Relaxed structures from a DFT study of P on As's site at the Ga core of the 90° Shockley partial in GaAs (F-43m)

They can include metastable forms and reference structures, such as a clean host or a free molecule. Learned potentials proposed many of the starting structures, and made any amorphous part.

The defect in the dipole's cell (As287Ga288P, charge -2), relaxed in r2SCAN:
576
Lattice="19.6274 -19.6999 0.0151 21.968 19.6999 -0.0305 0 0 16.0337" pbc="T T T"
As 20.429 -16.828 0.018
Ga 22.718 -15.999 0.016
As 15.675 -13.537 0.016
As 22.62 -13.542 0.012
Ga 17.994 -12.714 0.017
Ga 24.902 -12.683 0.004
As 10.98 -10.254 0.023
As 17.967 -10.252 0.012
As 24.872 -10.242 0.002
Ga 20.287 -9.434 0.01
As 20.324 -6.975 0.01
As 27.185 -7.003 0
Ga 22.643 -6.15 0.007
Ga 29.487 -6.218 0.014
Ga 8.595 -6.115 0.018
Ga 15.702 -6.139 0.005
As 29.519 -3.781 0.001
As 8.504 -3.659 0.021
As 15.831 -3.684 -0.003
As 22.767 -3.691 0.007
Ga 3.812 -2.867 0.017
Ga 18.19 -2.868 0.007
Ga 25.093 -2.865 0.003
As 18.523 -0.423 0.012
Ga 1.114 0.413 0.026
Ga 20.851 0.418 0.001
As 35.435 2.812 0.004
As 21.14 2.868 0.002
As 14.348 2.995 -0.001
Ga 16.632 3.748 0.005
Ga 23.477 3.7 0.002
Ga 37.739 3.698 -0.004
As 30.602 6.104 0.015
As 16.706 6.184 0.005
As 23.583 6.158 0
Ga 19 6.993 -0.001
Ga 25.917 6.968 0.004
Ga 32.942 6.951 0.003
As 12.13 9.416 -0.013
As 19.02 9.44 -0.001
As 25.948 9.433 -0.001
Ga 14.431 10.204 0.01
Ga 21.319 10.266 -0.006
Ga 28.274 10.257 0.008
As 14.405 12.635 0.035
As 21.28 12.719 -0.011
As 28.248 12.723 -0.005
Ga 16.676 13.494 -0.013
Ga 23.582 13.543 -0.012
As 23.476 15.998 -0.019
Ga 18.84 16.808 -0.021
Ga 31.811 -3.016 0.125
As 3.455 -0.416 0.081
Ga 7.912 0.395 0.06
Ga 30.597 3.613 0.054
Ga 13.865 0.614 0.295
As 32.299 -0.661 0.467
Ga 11.639 0.587 1.383
As 12.242 -3.55 1.855
As 34.667 -0.531 1.907
As 10.964 2.924 1.912
Ga 8.704 7.017 1.948
As 16.976 -16.823 2.02
Ga 19.276 -15.99 2.023
As 19.169 -13.535 2.018
As 26.047 -13.506 1.993
Ga 14.468 -12.747 2.022
Ga 21.473 -12.715 2.014
As 14.466 -10.261 2.013
As 21.439 -10.259 2.012
As 28.306 -10.253 1.99
Ga 30.614 -9.489 2.002
Ga 9.818 -9.389 2.031
Ga 16.8 -9.433 2.019
Ga 23.741 -9.428 2.01
As 30.603 -7.065 2.009
As 16.84 -6.964 2.023
As 23.771 -6.977 2.01
As 9.829 -6.893 2.018
Ga 19.178 -6.151 2.017
Ga 26.077 -6.161 2.005
Ga 12.175 -6.038 1.952
As 5.028 -3.67 2.03
As 19.307 -3.691 2.022
As 26.179 -3.709 2.009
Ga 21.648 -2.857 2.01
Ga 28.492 -2.911 2.019
Ga 35.113 -2.925 2.003
Ga 14.686 -2.81 1.98
As 28.794 -0.457 1.994
As 21.978 -0.41 1.998
Ga 17.486 0.41 2.042
Ga 24.35 0.416 1.963
Ga 39.287 0.419 1.984
As 4.238 2.873 2.005
As 17.712 2.867 2.007
As 24.643 2.868 1.994
Ga 34.165 3.554 2.014
Ga 20.017 3.698 2.008
Ga 27.025 3.652 2.008
Ga 6.493 3.752 1.967
Ga 13.204 3.821 1.976
As 27.093 6.13 2
As 34.105 6.066 2
As 13.267 6.24 2.002
As 20.126 6.154 2.003
Ga 29.443 6.935 2.033
Ga 15.572 6.988 2.009
Ga 22.437 6.985 2.004
As 15.579 9.422 2.017
As 22.472 9.444 2
As 29.465 9.429 2.011
Ga 17.867 10.25 2.002
Ga 24.788 10.27 2.001
As 17.827 12.695 1.997
As 24.762 12.732 1.996
Ga 20.113 13.528 1.993
Ga 27.08 13.569 2.002
As 20.005 15.978 1.981
Ga 22.284 16.815 1.982
As 21.976 19.273 1.989
Ga 32.896 -6.287 2.07
As 32.887 -3.875 2.123
Ga 7.347 -2.79 2.068
As 15.196 -0.403 2.075
Ga 4.649 0.425 2.069
As 31.723 2.766 2.086
As 7.03 -0.337 2.201
Ga 31.117 0.363 2.285
P 11.765 -0.355 3.645
Ga 11.22 -2.679 3.907
Ga 35.835 0.389 3.876
Ga 9.857 3.811 3.933
As 9.847 6.24 3.946
As 20.438 -16.824 4.026
Ga 22.728 -15.993 4.027
As 15.681 -13.541 4.021
As 22.62 -13.541 4.019
Ga 17.999 -12.717 4.021
Ga 24.911 -12.715 4.011
As 10.98 -10.264 4.027
As 17.973 -10.257 4.018
As 24.87 -10.267 4.011
Ga 27.166 -9.459 3.999
Ga 13.301 -9.388 4.007
Ga 20.291 -9.438 4.016
As 20.329 -6.981 4.015
As 27.168 -7.025 4.009
As 13.322 -6.896 3.985
Ga 29.47 -6.271 4.009
Ga 15.679 -6.109 4.024
Ga 22.643 -6.148 4.013
Ga 8.681 -5.985 4.027
As 29.494 -3.858 4.017
As 36.24 -3.754 4.01
As 22.766 -3.695 4.011
As 15.774 -3.643 4.034
As 8.719 -3.47 4.03
Ga 3.786 -2.877 4.022
Ga 18.156 -2.851 4.021
Ga 25.086 -2.868 4.014
As 3.453 -0.421 4.024
As 25.379 -0.421 4.002
As 38.195 -0.427 3.981
Ga 1.134 0.419 4.006
Ga 13.996 0.375 4.046
Ga 20.858 0.418 4.025
Ga 27.72 0.358 4.032
As 28.156 2.813 4.032
As 35.432 2.838 4.009
As 14.273 2.855 3.958
As 21.153 2.87 4.006
As 7.577 2.996 3.996
Ga 16.57 3.675 4.003
Ga 23.492 3.697 4.001
Ga 37.747 3.697 3.991
As 16.676 6.132 4.009
As 23.598 6.162 4.001
Ga 32.94 6.937 4.006
Ga 12.137 7.027 4.004
Ga 18.977 6.961 4.005
Ga 25.932 6.985 4
As 19.008 9.415 4.002
As 12.13 9.452 4.006
As 25.973 9.458 3.999
Ga 14.439 10.212 4.027
Ga 21.307 10.251 4.003
Ga 28.306 10.303 4.006
As 14.42 12.638 4.05
As 21.27 12.706 3.998
As 28.313 12.792 3.999
Ga 16.686 13.503 4.007
Ga 23.571 13.532 3.997
As 23.459 15.986 3.99
Ga 18.863 16.818 3.989
Ga 31.758 -3.037 4.119
As 18.51 -0.408 4.081
Ga 30.579 3.577 4.097
As 30.601 6.079 4.057
Ga 8.087 0.605 4.275
As 31.418 -0.659 4.482
Ga 10.345 0.578 5.273
As 28.969 -0.518 5.919
As 34.89 -0.463 5.935
As 10.944 2.909 5.901
As 16.967 -16.824 6.031
Ga 19.273 -15.995 6.032
As 19.165 -13.538 6.028
As 26.046 -13.5 6.028
Ga 14.502 -12.708 6.022
Ga 21.471 -12.718 6.026
As 21.435 -10.262 6.022
As 28.312 -10.251 6.002
As 14.481 -10.236 6.009
Ga 30.612 -9.463 6.024
Ga 9.816 -9.392 6.028
Ga 16.812 -9.426 6.019
Ga 23.737 -9.431 6.013
As 16.85 -6.966 6.014
As 23.764 -6.982 6.018
As 30.607 -7.036 6.027
As 9.827 -6.897 6.028
Ga 19.184 -6.153 6.017
Ga 26.071 -6.17 6.013
Ga 12.17 -6.041 6.002
As 5.007 -3.697 6.016
As 19.309 -3.699 6.013
As 26.163 -3.727 6.02
As 12.226 -3.548 5.999
Ga 21.645 -2.866 6.012
Ga 28.452 -2.887 5.988
Ga 35.099 -2.926 6.005
Ga 7.313 -2.805 6.011
As 21.961 -0.419 6.019
Ga 24.281 0.427 6.002
Ga 39.318 0.422 5.977
As 4.234 2.879 6.019
As 17.69 2.862 6.012
As 24.622 2.876 6.011
Ga 13.229 3.715 5.969
Ga 20.01 3.685 6.006
Ga 26.989 3.693 6.007
Ga 34.232 3.672 6.027
Ga 6.498 3.758 6.022
As 20.122 6.146 6.008
As 34.151 6.143 6.012
As 13.257 6.164 5.989
As 27.077 6.158 6.012
Ga 8.71 7.012 5.966
Ga 15.555 6.963 6.013
Ga 22.436 6.973 6.004
Ga 29.426 6.961 6.033
As 15.574 9.404 6.026
As 22.469 9.433 6.005
As 29.458 9.445 6.016
Ga 17.868 10.229 6.007
Ga 24.785 10.256 6.003
As 17.838 12.673 6.001
As 24.754 12.716 5.999
Ga 20.118 13.528 6.004
Ga 27.07 13.549 5.996
As 20.017 15.982 5.997
Ga 22.297 16.823 6
As 22.029 19.286 6.002
Ga 32.905 -6.266 6.069
As 32.88 -3.84 6.114
Ga 14.637 -2.781 6.063
As 6.767 -0.394 6.088
Ga 4.484 0.417 6.058
Ga 17.303 0.419 6.07
As 31.908 2.788 6.111
As 14.906 -0.331 6.195
Ga 32.618 0.398 6.296
As 10.215 -0.382 7.611
Ga 10.816 -2.768 7.913
Ga 27.752 0.38 7.86
Ga 35.953 0.383 7.921
Ga 9.875 3.764 7.922
As 20.438 -16.825 8.039
Ga 22.725 -15.994 8.036
As 15.678 -13.532 8.032
As 22.626 -13.536 8.03
Ga 17.998 -12.712 8.033
Ga 24.907 -12.675 8.02
As 10.976 -10.256 8.037
As 17.966 -10.251 8.029
As 24.88 -10.232 8.019
Ga 13.307 -9.415 8.014
Ga 20.286 -9.435 8.026
Ga 27.184 -9.427 8.006
As 20.318 -6.978 8.027
As 27.203 -6.983 8.015
As 13.347 -6.938 7.988
Ga 22.634 -6.153 8.022
Ga 29.507 -6.185 8.025
Ga 8.596 -6.113 8.034
Ga 15.697 -6.141 8.02
As 36.235 -3.79 7.998
As 8.506 -3.656 8.033
As 15.825 -3.685 8.017
As 22.747 -3.698 8.023
As 29.554 -3.737 8.011
Ga 3.82 -2.866 8.037
Ga 18.183 -2.869 8.021
Ga 25.064 -2.861 8.007
As 18.512 -0.424 8.018
As 25.382 -0.419 7.993
As 38.255 -0.435 7.996
Ga 20.835 0.42 8.005
As 28.153 2.83 7.995
As 35.447 2.822 8.022
As 7.629 2.88 8.002
As 21.136 2.869 8.016
As 14.357 3 8.008
Ga 23.474 3.7 8.012
Ga 37.753 3.707 8.013
Ga 16.639 3.75 8.018
As 30.596 6.082 8.029
As 9.843 6.2 7.959
As 16.711 6.185 8.018
As 23.582 6.159 8.015
Ga 32.93 6.947 8.011
Ga 12.139 6.985 7.99
Ga 19.005 6.993 8.014
Ga 25.914 6.973 8.017
As 12.133 9.415 7.996
As 19.023 9.439 8.015
As 25.947 9.437 8.014
Ga 14.431 10.21 8.03
Ga 21.322 10.263 8.011
Ga 28.274 10.259 8.021
As 21.285 12.717 8.008
As 28.248 12.725 8.009
Ga 16.69 13.472 8.002
Ga 23.587 13.542 8.007
As 23.484 15.996 8.003
Ga 18.856 16.799 8.002
As 3.482 -0.414 8.109
Ga 1.146 0.418 8.064
Ga 7.925 0.4 8.068
Ga 30.567 3.58 8.063
As 14.406 12.646 8.061
Ga 31.866 -3.011 8.171
Ga 13.885 0.618 8.293
As 32.413 -0.621 8.627
Ga 11.641 0.609 9.318
As 34.686 -0.607 9.763
As 12.237 -3.566 9.871
As 28.715 -0.458 9.927
As 10.968 2.93 9.914
As 16.984 -16.818 10.038
Ga 19.286 -15.987 10.042
As 19.169 -13.533 10.035
As 26.048 -13.505 10.008
Ga 14.463 -12.749 10.035
Ga 21.474 -12.714 10.031
As 14.46 -10.262 10.027
As 21.438 -10.259 10.028
As 28.307 -10.259 10.003
Ga 30.617 -9.503 10.013
Ga 9.814 -9.392 10.045
Ga 16.795 -9.436 10.035
Ga 23.74 -9.43 10.026
As 30.604 -7.08 10.014
As 16.833 -6.967 10.04
As 23.767 -6.98 10.023
As 9.827 -6.898 10.034
Ga 19.169 -6.154 10.033
Ga 26.073 -6.166 10.016
Ga 12.175 -6.049 9.962
As 5.033 -3.67 10.048
As 19.292 -3.695 10.04
As 26.159 -3.714 10.009
Ga 35.1 -3.02 10.009
Ga 21.628 -2.861 10.025
Ga 28.467 -2.916 10.011
Ga 14.679 -2.81 10.001
As 21.913 -0.41 10.028
Ga 24.255 0.426 9.987
Ga 39.291 0.427 10.013
As 4.243 2.871 10.024
As 17.713 2.867 10.023
As 24.622 2.871 10.015
Ga 34.144 3.559 10.017
Ga 20.018 3.697 10.025
Ga 27.004 3.666 10.013
Ga 6.495 3.754 9.983
Ga 13.211 3.82 9.987
As 27.082 6.139 10.02
As 34.094 6.067 10.01
As 13.27 6.238 10.016
As 20.127 6.154 10.021
Ga 29.435 6.934 10.039
Ga 8.707 7.011 9.961
Ga 15.575 6.985 10.023
Ga 22.438 6.984 10.02
As 15.582 9.418 10.031
As 22.473 9.443 10.018
As 29.462 9.427 10.023
Ga 17.871 10.245 10.021
Ga 24.788 10.27 10.018
As 17.832 12.691 10.02
As 24.764 12.731 10.015
Ga 20.118 13.524 10.013
Ga 27.082 13.568 10.018
As 20.011 15.975 10.006
Ga 22.29 16.815 10.004
As 21.979 19.273 10.016
Ga 32.892 -6.3 10.105
Ga 7.352 -2.791 10.083
As 15.203 -0.401 10.084
Ga 4.673 0.424 10.094
Ga 17.492 0.409 10.055
As 31.693 2.755 10.115
As 32.852 -3.875 10.196
As 7.058 -0.335 10.222
Ga 30.988 0.369 10.344
As 11.746 -0.36 11.654
Ga 11.189 -2.749 11.933
As 38.084 -0.43 11.945
Ga 27.643 0.384 11.929
Ga 35.691 0.399 11.92
Ga 9.858 3.802 11.945
As 20.441 -16.826 12.045
Ga 22.731 -15.997 12.045
As 15.67 -13.545 12.036
As 22.618 -13.545 12.036
Ga 17.993 -12.722 12.036
Ga 24.909 -12.721 12.028
As 10.978 -10.265 12.043
As 17.967 -10.261 12.034
As 24.864 -10.276 12.027
Ga 27.161 -9.478 12.014
Ga 13.299 -9.39 12.025
Ga 20.286 -9.442 12.031
As 20.322 -6.984 12.03
As 27.155 -7.047 12.019
As 13.319 -6.899 12.003
Ga 29.465 -6.33 12.017
Ga 22.637 -6.154 12.026
Ga 15.675 -6.11 12.043
Ga 8.673 -6.004 12.046
As 29.448 -3.92 11.998
As 36.224 -3.756 12.042
As 22.752 -3.699 12.022
Ga 3.789 -2.878 12.04
Ga 18.151 -2.851 12.043
Ga 25.068 -2.874 12.012
As 3.455 -0.422 12.041
As 25.328 -0.421 12.002
Ga 1.134 0.418 12.029
As 28.141 2.819 12.038
As 35.41 2.849 12.008
As 14.281 2.869 11.977
As 21.145 2.871 12.029
As 7.577 2.995 12.013
Ga 16.578 3.681 12.021
Ga 23.482 3.702 12.021
Ga 37.745 3.693 12.001
As 16.681 6.135 12.025
As 9.847 6.232 11.96
As 23.593 6.165 12.022
Ga 32.936 6.937 12.023
Ga 12.138 7.018 12.019
Ga 18.98 6.963 12.024
Ga 25.927 6.986 12.021
As 12.129 9.443 12.021
As 19.01 9.416 12.023
As 25.969 9.457 12.019
Ga 14.44 10.195 12.042
Ga 21.309 10.25 12.022
Ga 28.302 10.296 12.022
As 21.272 12.705 12.018
As 28.308 12.782 12.016
Ga 16.683 13.495 12.028
Ga 23.573 13.531 12.016
As 23.462 15.986 12.01
Ga 18.844 16.817 11.999
As 15.769 -3.644 12.054
As 8.701 -3.497 12.051
As 18.493 -0.407 12.11
Ga 14.045 0.395 12.07
Ga 20.836 0.42 12.064
Ga 30.565 3.602 12.115
As 30.591 6.093 12.07
As 14.421 12.619 12.07
Ga 31.667 -3.051 12.195
Ga 8.084 0.608 12.318
As 31.136 -0.645 12.639
Ga 10.318 0.603 13.367
As 28.872 -0.627 13.779
As 10.942 2.928 13.928
As 16.954 -16.827 14.042
Ga 19.265 -16.002 14.045
As 19.157 -13.544 14.044
As 26.044 -13.505 14.046
Ga 14.501 -12.706 14.042
Ga 21.465 -12.725 14.041
As 21.428 -10.269 14.038
As 28.307 -10.264 14.02
As 14.48 -10.234 14.028
Ga 30.609 -9.481 14.042
Ga 9.817 -9.397 14.048
Ga 16.812 -9.426 14.037
Ga 23.73 -9.443 14.029
As 30.597 -7.056 14.046
As 16.851 -6.966 14.031
As 23.752 -6.994 14.031
As 9.826 -6.904 14.047
Ga 19.185 -6.152 14.035
Ga 26.059 -6.199 14.026
Ga 12.171 -6.052 14.028
As 26.121 -3.754 14.023
As 5.003 -3.703 14.035
As 19.314 -3.698 14.032
As 12.223 -3.565 14.026
Ga 28.426 -3.028 13.991
Ga 21.652 -2.865 14.033
Ga 35.058 -2.919 14.029
Ga 7.308 -2.815 14.034
As 34.764 -0.46 13.97
As 21.975 -0.417 14.046
Ga 24.3 0.43 14.032
Ga 39.234 0.413 13.975
As 4.235 2.876 14.037
As 17.687 2.863 14.035
As 24.619 2.878 14.031
Ga 13.232 3.717 13.992
Ga 20.008 3.686 14.03
Ga 26.983 3.687 14.021
Ga 6.499 3.755 14.041
As 20.12 6.147 14.029
As 34.15 6.145 14.027
As 13.257 6.165 14.009
As 27.078 6.153 14.03
Ga 8.71 6.999 13.984
Ga 15.556 6.958 14.03
Ga 22.434 6.974 14.026
As 15.576 9.397 14.042
As 22.469 9.433 14.025
As 29.456 9.447 14.034
Ga 17.865 10.233 14.026
Ga 24.785 10.255 14.023
As 17.832 12.68 14.025
As 24.752 12.714 14.018
Ga 20.112 13.533 14.018
Ga 27.068 13.543 14.014
As 20.005 15.989 14.008
Ga 22.286 16.826 14.011
As 21.972 19.285 13.995
Ga 32.895 -6.289 14.079
As 32.853 -3.866 14.131
Ga 14.633 -2.78 14.08
As 6.757 -0.405 14.114
Ga 4.478 0.412 14.078
Ga 17.302 0.419 14.105
As 31.895 2.825 14.117
Ga 34.227 3.675 14.052
Ga 29.423 6.967 14.054
As 14.907 -0.329 14.231
Ga 32.47 0.418 14.349
As 10.21 -0.379 15.686
Ga 10.812 -2.77 15.932
Ga 27.912 0.397 15.947
Ga 13.311 -9.412 16.037
Ga 27.174 -9.443 16.022
As 13.35 -6.935 16.015
As 36.214 -3.764 16.021
As 25.505 -0.423 15.969
As 38.198 -0.433 16.007
Ga 35.861 0.346 16.015
As 28.19 2.847 16
As 7.629 2.877 16.021
Ga 9.873 3.764 15.953
As 9.841 6.2 15.985
Ga 12.136 6.987 16.011
